bare α-Al2O3(0001), surface Al atom (bonded to H and 3 O; 0.6 Å above the adsorbate-free surface's top heavy atom) beside reacted AlHMe2 (split into CH3Al (on O), H (on Al) and CH3 (on Al)), coverage 0.73 per nm² by PBEsol ΔSCF on r2SCAN+rVV10 geometries (remark: its lab check passed, but had no case like this; its calibration, in a metal, may not carry over; other products may be lower) → Al 2p3/2 BE (vs. E_vac of the adsorbate-free surface, one-point calibration to experiment) 77.76 eV